Computed values

According to GGA-PBEsol, the (100) surface of AgCu2Al in Pmmn (6.4 Å film) has a theoretical electronic band gap of 0.00 eV. At the HSEsol level, Tl<sub>4</sub>SiS<sub>4</sub> in #9 shows a theoretical largest energy gap near the Fermi level of 2.377 eV and a theoretical energy gap between occupied and unoccupied states of 2.377 eV. In experiments on Tl4SiS4 (phase not stated), the band gap is 2.2 eV. According to HSE, intermetallic HfZrNb<sub>2</sub>Sn<sub>2</sub> in #42 has a DOS near E<sub>F</sub> (about ±0.4 eV) of 0.434 states/eV per atom. At the PET-OMat-S (machine-learned potential) level, the scandium iron aluminum germanide Sc<sub>2</sub>FeAl<sub>4</sub>Ge<sub>2</sub> in #139 shows a C44 of 51.06 GPa, a Poisson's ratio (Voigt–Reuss–Hill average) of 0.235, a longitudinal wave velocity of the polycrystalline aggregate of 6.305 km/s, a transverse wave speed c<sub>T</sub> in a polycrystalline solid of 3.708 km/s and a Θ<sub>D</sub> (elastic) of 473.6 K. According to HSE, the (001) surface of Tl2RuCl2Br4 in C2/m (11.7 Å film) has a net magnetic moment μ of 0.22 Bohr magnetons per atom. At the r²SCAN level, the potassium sodium gallium telluride K<sub>2</sub>NaGa<sub>3</sub>Te<sub>6</sub> in #12 shows a theoretical electronic band gap of 0.00 eV. According to revTPSS, a C-on-N substitution in anti-ReO3-type sodium nitride (substituted fraction x = 1/8) has a DOS near E<sub>F</sub> (about ±0.4 eV) of 0.620 states/eV per atom. According to HSE, In<sub>2</sub>Al<sub>5</sub>P<sub>3</sub>Sb<sub>4</sub> in #160 has a theoretical largest energy gap near the Fermi level of 0.524 eV and a theoretical energy gap between occupied and unoccupied states of 0.524 eV.